Calculated properties

At the optPBE-vdW level, Hf₂Ir₃Ni₄ [C2/m, monoclinic] (on the lattice of Hf2Co3Ni4) shows a theoretical bandgap energy of 0.00 eV.
According to vdW-DF3-opt1, TiMo2TaSi4 [Pmm2] (+2.4% biaxial strain in the (100) plane, other dimensions held) has a theoretical bandgap energy of 0.00 eV.
At the DFT (LDA) level, CCl₃F₃Ge [C2/m, monoclinic] shows a theoretical bandgap energy of 4.66 eV.
According to hybrid DFT (HSE06), BaBi₂PdO₅ [P4/mbm, tetragonal] has a theoretical bandgap energy of 2.63 eV.
According to HISS, iron(II) fluoride [I4/mmm, tetragonal] (remark: doubtful) has a theoretical bandgap energy of 5.27 eV.
According to DFT (LDA), BaCrF₆ [Fm3̄m, cubic] (spins 120° spiral) has a theoretical bandgap energy of 0.00 eV.
At the SCAN level, RaSr₂Cd₆As₆ [P3̄1m, trigonal] shows a theoretical bandgap energy of 0.43 eV.
According to DFT (LDA), C4H5BrClN3 [P-1] (+1.5% biaxial strain in the (001) plane) has a theoretical bandgap energy of 2.32 eV.
According to DFT-PBEsol, WMn2Al [P4/mmm] (on the lattice of WMn2In) has a theoretical bandgap energy of 0.00 eV.
At the DFT (r2SCAN) level, VNi₂Ge [P2₁/m, monoclinic] shows a theoretical bandgap energy of 0.00 eV.
According to hybrid DFT (HSE06), YAuOS [Cmme, orthorhombic] (+2% biaxial strain in the (001) plane, other dimensions held) has a theoretical bandgap energy of 1.30 eV.
According to r²SCAN+D3(BJ), TaNbS₄ [P1, triclinic] has a theoretical bandgap energy of 0.00 eV.
At the hybrid DFT (HSE06) level, Mn₄GaAlN₂ [P6̄m2, hexagonal] shows a theoretical bandgap energy of 0.00 eV.
At the hybrid DFT (HSE06) level, Ag₂CaSiSSe₃ [Cm, monoclinic] shows a theoretical bandgap energy of 2.34 eV.
According to DFT (r2SCAN), Pb₃ZnSe₄ [R3̄m, rhombohedral] has a theoretical bandgap energy of 0.39 eV.
According to r²SCANh, MgGeZnSe3 [P3m1] (at 1.5 GPa) has a theoretical bandgap energy of 0.59 eV.
At the HISS level, Y2OS2 [P4/nmm] (on the lattice of Bi2OS2) shows a theoretical bandgap energy of 1.20 eV.
At the DFT (r2SCAN) level, BeHg₃S₄ [P4̄3m, cubic] shows a theoretical bandgap energy of 0.72 eV.
At the HSEsol level, LuCl3 [P63/m] (on the lattice of LuBr3) shows a theoretical bandgap energy of 5.36 eV.
At the hybrid DFT (HSE06) level, CrRh₁₂Zn₃ [P4/mmm, tetragonal] (on the lattice of CrPt12Zn3) shows a theoretical bandgap energy of 0.00 eV.
According to MN15, LuTiTaO₆ [P3̄1c, trigonal] has a theoretical bandgap energy of 6.85 eV.
At the PBEsol0 level, MgY₂Se₄ [I4̄, tetragonal] shows a theoretical bandgap energy of 3.86 eV.
At the r²SCAN+SOC level, AgCuIn₄ [C2/m, monoclinic] shows a theoretical bandgap energy of 0.00 eV.
At the AM05 level, CaCu₂Si₂ [I4/mmm, tetragonal] (at 16 GPa) shows a theoretical bandgap energy of 0.00 eV.